Crystal, Case, Functional, Remark, Thermochemical threshold at 0 K [eV]
gas-phase DEA reaction MoHF2 + e⁻ → MoF2⁻ + H, -, r²SCAN-D4//ωB97X-D3(BJ), not checked against measurements; a ground state's spin is unsure, 1.31
the gas-phase dissociative ionization e⁻ + Cu(acac)(PH3) → Cu(PH3) + acac⁺ (rearranged) + 2 e⁻, acac: acetylacetonato, ωB97M-V//ωB97X-D3(BJ), not checked against measurements, 12.57
gas-phase dissociative ionization e⁻ + Mg(OEt) → Mg⁺ + OEt + 2 e⁻, -, CCSD(T)//ωB97X-D3(BJ), not checked against measurements; a structure keeps a stray imaginary mode, 10.19
the gas-phase ion-pair formation e⁻ + GeMe2(OMe) → GeMe(OMe)⁺ + CH3⁻ + e⁻, -, PBE0-D3(BJ)//ωB97X-D3(BJ), not checked against measurements, 9.80
gas-phase dissociative ionization e⁻ + MoO2Cl(OiPr) → MoO2Cl + OiPr⁺ (rearranged) + 2 e⁻, -, PBE0-D3(BJ)//ωB97X-D3(BJ), not checked against measurements, 9.86
"dissociative electron ionisation of an isolated OsOF3 molecule giving neutral OsF3, O⁺ and 2 outgoing electrons", -, CCSD(T)//ωB97X-D3(BJ), not checked against measurements; some of this molecule's thresholds have a large triples correction, 18.94
dissociative ionization of gaseous ZrCl(OH)3 to ZrCl(OH)2⁺ + OH + 2e⁻ by electron impact, -, PBE0-D3(BJ)//ωB97X-D3(BJ), not checked against measurements, 12.09
EI fragmentation FeCl(CO)3 + e⁻ → [CO]⁺ + FeCl(CO)2 + 2e⁻ (gas phase), -, ωB97M-V//ωB97X-D3(BJ), not checked against measurements; a ground state's spin is unsure, 14.72
gas-phase ion-pair formation e⁻ + AlMe2(nBu) → AlMe(nBu)⁺ + CH3⁻ + e⁻, -, r²SCAN-D4//ωB97X-D3(BJ), not checked against measurements, 9.10
"dissociative electron ionisation of an isolated GeH(NH2)3 molecule giving neutral Ge(NH2)3, H⁺ and 2 outgoing electrons", -, PBE0-D3(BJ)//ωB97X-D3(BJ), not checked against measurements, 16.91
gas-phase ion-pair formation e⁻ + Zr(MeCp)2Me(OMe) → Zr(MeCp)2Me⁺ + OCH3⁻ + e⁻, -, B2GP-PLYP-D3(BJ)//ωB97X-D3(BJ), not checked against measurements, 8.48
electron-induced heterolytic cleavage NiF3 → NiF2⁺ + F⁻ in the gas phase, -, r²SCAN-D4//ωB97X-D3(BJ), not checked against measurements, 10.89
the gas-phase dissociative ionization e⁻ + CHClBr2 → CHClBr + Br⁺ + 2 e⁻, -, CCSD(T)//ωB97X-D3(BJ), -, 14.18
the gas-phase ion-pair formation e⁻ + InCl2(NEtMe) → InCl(NEtMe)⁺ (rearranged) + Cl⁻ + e⁻, -, r²SCAN-D4//ωB97X-D3(BJ), not checked against measurements, 7.29
"dissociative electron ionisation of an isolated IrO2I2 molecule giving neutral IrOI2, O⁺ and 2 outgoing electrons", -, r²SCAN-D4//ωB97X-D3(BJ), not checked against measurements, 17.56
Pd⁺ + O2CH⁻ ion-pair channel in electron collisions with gas-phase Pd(O2CH), -, CCSD(T)//ωB97X-D3(BJ), not checked against measurements, 7.82
the gas-phase dissociative ionization e⁻ + BH3(PH3) → BH2(PH3)⁺ + H + 2 e⁻, -, B2GP-PLYP-D3(BJ)//ωB97X-D3(BJ), not checked against measurements, 10.41
gas-phase dissociative ionization e⁻ + BCl2(NMe3) → BCl2 + NMe3⁺ + 2 e⁻, -, B2GP-PLYP-D3(BJ)//ωB97X-D3(BJ), not checked against measurements, 9.15
SiH(CF3) + H⁻ channel of DEA to gaseous SiH2(CF3), -, B2GP-PLYP-D3(BJ)//ωB97X-D3(BJ), not checked against measurements, 2.33
the gas-phase dissociative electron attachment e⁻ + MoCl3(NMe2) → MoCl3 + NMe2⁻, -, r²SCAN-D4//ωB97X-D3(BJ), not checked against measurements, 2.46
gas-phase dissociative electron attachment e⁻ + In(SiMe3)Cl2 → InCl2⁻ + SiMe3, -, r²SCAN-D4//ωB97X-D3(BJ), not checked against measurements, -0.56
the gas-phase dissociative electron attachment e⁻ + Nb(O)H3 → NbH3 + O⁻, -, B2GP-PLYP-D3(BJ)//ωB97X-D3(BJ), not checked against measurements; a structure keeps a stray imaginary mode, 6.82
the gas-phase dissociative ionization e⁻ + CH3Br → CH2Br + H⁺ + 2 e⁻, -, CCSD(T)//ωB97X-D3(BJ), -, 17.86
gas-phase negative-ion formation process BS + e⁻ → S + B⁻, -, ωB97M-V//ωB97X-D3(BJ), not checked against measurements, 5.41